Calculated properties

Crystal  Case  Method  Remark  Result
amorphous WO3 with 4.1 OH per nm² (a model of tungsten's native oxide)  reaction Mo(PhEt)2 → C16H19Mo* + H* (by C-H scission; Mo(PhEt)2 = bis(ethylbenzene)molybdenum), 1.46 nm² cell, gas at 10 Pa  transition-state theory on HSE06-D3(BJ)//r2SCAN+rVV10  r2SCAN+rVV10 missed its lab check on sticking probabilities; a lower path may exist; an electron probably moves on adsorption; an upper limit; its electronic state is in doubt; one patch of a glass that a learned potential made; the adsorbed molecule is an ion; with estimated vibrations  log10 of the rate constant from the adsorbed state in s⁻¹ at 250 °C -26.2
amorphous HfO2 film surface with an areal OH density of 6.7/nm²  reaction O-[C3H9Si]* + InCp → O-In* + [C3H9Si]C5H5 (InCp = (cyclopentadienyl)indium) at a full inhibitor layer of (dimethylamino)trimethylsilane (bound by SiMe3(NMe2) + H* → SiC3H9* + C2H7N; 2.5 per nm²), less one molecule per cell,, 1.19 nm² surface unit cell, gas-phase pressure of 10 Pa  transition-state theory on optB88-vdW//r2SCAN+rVV10  not checked against measurements; one patch of a glass that a learned potential made; with estimated vibrations  log10 of the rate constant from the adsorbed state in s⁻¹ at 250 °C -11.9
bare W(110)  reaction Hf(NMe2)4 → Hf(NMe2)3* + NMe2* (Hf(NMe2)4 = tetrakis(dimethylamido)hafnium) at a full inhibitor layer of dichlorodimethylsilane (bound by SiMe2Cl2 → SiC2H6* + 2 Cl*; 2.0 per nm²), 1.48 nm² cell, gas at 10 Pa  transition-state theory on optB88-vdW//r2SCAN+rVV10  not checked against measurements; the inhibitors move aside, over an unknown barrier; with estimated vibrations  log10 of the rate constant from the adsorbed state in s⁻¹ at 250 °C 1.4
β-Si3N4(0001) with 6.0 OH and 6.0 NH per nm², carrying the product of O-H* + Ru(PhEt)(Et-chd) → O-Ru(PhEt)(Et-chd·H)*  reaction Ru(PhEt)(Et-chd·H)* + H2 → RuH(PhEt)(Et-chd·H)* + H* (with that H on an atom that held the fragment), 1.50 nm² surface unit cell, gas-phase pressure of 10 Pa  transition-state theory on rev-vdW-DF2//r2SCAN+rVV10  not checked against measurements; a lower path may exist; the slab has a lower form; with estimated vibrations  log10 of the rate constant from the adsorbed state in s⁻¹ at 250 °C 2.6
pristine (110) surface of NiAl  reaction MoO2Cl2 → MoO2Cl* + Cl* at a full inhibitor layer of aniline (bound by aniline → C6H6N* + ½ H2; 4.3 per nm²), 0.92 nm² surface unit cell, gas-phase pressure of 10 Pa  transition-state theory on optB88-vdW//r2SCAN+rVV10  not checked against measurements; from a constrained structure, not a true saddle; the inhibitors move aside, over an unknown barrier; the top may be a constrained point on the way into the layer; with estimated vibrations  log10 of the rate constant from the adsorbed state in s⁻¹ at 400 °C -0.4
pristine (100) surface of TiN  reaction NiCp2 → C10H9Ni* + H* (by C-H scission, with the H going to the surface's N; NiCp2 = bis(cyclopentadienyl)nickel), 1.16 nm² surface unit cell, gas-phase pressure of 10 Pa  transition-state theory on rev-vdW-DF2//r2SCAN+rVV10  this method missed its lab check on sticking probabilities; a higher saddle may lie on the way; a lower path may exist; the adsorbed molecule has a nearly broken bond; with estimated vibrations  log10 of the rate constant from the adsorbed state in s⁻¹ at 250 °C -1.6
clean ruthenium (0001) surface  reaction [C3H5O]* + Ru(tmm)(CO)3 → [C3H5O]Ru(tmm)(CO)2* + CO (Ru(tmm)(CO)3 = tricarbonyl(trimethylenemethane)ruthenium) at a full inhibitor layer of acetone (bound by acetone → C3H5O* + ½ H2; 4.4 per nm²), less one molecule per cell,, 1.57 nm² surface unit cell, gas-phase pressure of 10 Pa  transition-state theory on optB88-vdW//r2SCAN+rVV10  not checked against measurements; a lower path may exist; from a constrained structure, not a true saddle; the top may be a constrained point on the way into the layer; with estimated vibrations  log10 of the rate constant from the adsorbed state in s⁻¹ at 250 °C 8.1
Mo(110), with half a layer of O in threefold hollows (2×1)  reaction [C6H5N]H* + Hf(NMe2)4 → [C6H5N]Hf(NMe2)3* + HNMe2 (Hf(NMe2)4 = tetrakis(dimethylamido)hafnium) at a full inhibitor layer of aniline (bound by aniline → C6H6N* + ½ H2; 3.9 per nm²), less one molecule per cell,, 1.82 nm² cell, gas at 10 Pa  transition-state theory on optB88-vdW//r2SCAN+rVV10  not checked against measurements; from a constrained structure, not a true saddle; with estimated vibrations  log10 of the rate constant from the adsorbed state in s⁻¹ at 250 °C -9.9
hydroxylated hexagonal La2O3(0001), with 10.0 OH per nm²  reaction [C6H6N]* + Ru(EtCp)2 → EtCp* + [C6H6N]Ru(EtCp) (Ru(EtCp)2 = bis(ethylcyclopentadienyl)ruthenium) at a full inhibitor layer of aniline (bound by aniline + OH* → C6H6N* + H2O; 3.3 per nm²), less one molecule per cell,, 1.20 nm² cell, gas at 10 Pa  transition-state theory on optB88-vdW//r2SCAN+rVV10  not checked against measurements; from a constrained structure, not a true saddle; the constraint may raise the top; the slab has a lower form; the surface has many forms, and lower ones may exist; the true top may be higher; with estimated vibrations  log10 of the rate constant from the adsorbed state in s⁻¹ at 250 °C -26.7
amorphous SiO2 film surface with an areal OH density of 4.1/nm²  reaction Ru(PhEt)(Et-chd) → Ru(PhEt)* + Et-chd (Ru(PhEt)(Et-chd) = (1-ethyl-1,4-cyclohexadiene)(ethylbenzene)ruthenium) at a full inhibitor layer of (dimethylamino)trimethylsilane (bound by SiMe3(NMe2) + H* → SiC3H9* + C2H7N; 2.8 per nm²), less one molecule per cell,, 1.45 nm² surface unit cell, gas-phase pressure of 10 Pa  transition-state theory on r2SCAN+rVV10  not checked against measurements; from a constrained structure, not a true saddle; one patch of a glass that a learned potential made; the constraint may raise the top; the slab has a lower form; the true top may be higher; with estimated vibrations  log10 of the rate constant from the adsorbed state in s⁻¹ at 250 °C -13.7
wz-CoO(0001) with 5.7 bridging OH nm⁻², as a model of the native oxide on cobalt  reaction O-H* + Ru(tmm)(CO)3 → O-Ru(CO)3(tmm·H)* (Ru(tmm)(CO)3 = tricarbonyl(trimethylenemethane)ruthenium) at a full inhibitor layer of 3-hexyne (bound by hexyne + H* → C6H11*; 2.8 per nm²), less one molecule per cell,, 1.40 nm² surface unit cell, gas-phase pressure of 10 Pa  transition-state theory on optB88-vdW//r2SCAN+rVV10  not checked against measurements; this method nearly closes the oxide's gap; with estimated vibrations  log10 of the rate constant from the adsorbed state in s⁻¹ at 250 °C 1.0
clean copper (111) surface  reaction HfCl4 → HfCl3* + Cl* at a full inhibitor layer of FC6H4NH2 (bound by FC6H4NH2 → C6H5NF* + ½ H2; 5.4 per nm²), less one molecule per cell,, 1.48 nm² surface unit cell, gas-phase pressure of 10 Pa  transition-state theory on optB88-vdW//r2SCAN+rVV10  not checked against measurements; the inhibitors move aside, over an unknown barrier; the top may be a constrained point on the way into the layer; with estimated vibrations  log10 of the rate constant from the adsorbed state in s⁻¹ at 250 °C 1.9
clean cobalt (0001) surface  reaction CoCp(CO)2 → Co(CO)2* + C5H5* (CoCp(CO)2 = dicarbonyl(cyclopentadienyl)cobalt) at a full inhibitor layer of acetylacetone (enol) (bound by Hacac → C5H7O2* + ½ H2; 2.7 per nm²), less one molecule per cell,, 1.47 nm² surface unit cell, gas-phase pressure of 10 Pa  transition-state theory on optB88-vdW//r2SCAN+rVV10  not checked against measurements; from a constrained structure, not a true saddle; other bonds change too; with estimated vibrations  log10 of the rate constant from the adsorbed state in s⁻¹ at 250 °C 2.5
amorphous Ta2O5 film surface with an areal OH density of 4.7/nm²  reaction O-[C5H13O2Si]* + MoCl5 → O-MoCl4* + [C5H13O2Si]Cl at a full inhibitor layer of trimethoxy(propyl)silane (bound by Si(nPr)(OMe)3 + H* → SiC5H13O2* + CH4O; 1.6 per nm²), less one molecule per cell,, 1.27 nm² surface unit cell, gas-phase pressure of 10 Pa  transition-state theory on rev-vdW-DF2//r2SCAN+rVV10  not checked against measurements; a higher saddle may lie on the way; from a constrained structure, not a true saddle; one patch of a glass that a learned potential made; the slab has a lower form; with estimated vibrations  log10 of the rate constant from the adsorbed state in s⁻¹ at 400 °C -9.5
amorphous Al2O3 film surface with an areal OH density of 7.2/nm²  reaction O-H* + SiHCl3 → O-SiCl3* + H2, 1.11 nm² surface unit cell, gas-phase pressure of 10 Pa  transition-state theory on HSE06-D3(BJ)//r2SCAN+rVV10  r2SCAN+rVV10 missed its lab check on sticking probabilities; a higher saddle may lie on the way; includes a surface proton's move; one patch of a glass that a learned potential made; other bonds change too; the slab has a lower form  log10 of the rate constant from the adsorbed state in s⁻¹ at 250 °C 5.8
clean rhodium (111) surface  reaction MoO2Cl2 → MoOCl2* + O* at a full inhibitor layer of aniline (bound by aniline → C6H6N* + ½ H2; 3.0 per nm²), 0.99 nm² surface unit cell, gas-phase pressure of 10 Pa  transition-state theory on rev-vdW-DF2//r2SCAN+rVV10  not checked against measurements; an unconfirmed saddle; its electronic state is in doubt; r2SCAN+rVV10's magnetism here may be an artefact; with estimated vibrations  log10 of the rate constant from the adsorbed state in s⁻¹ at 400 °C 2.1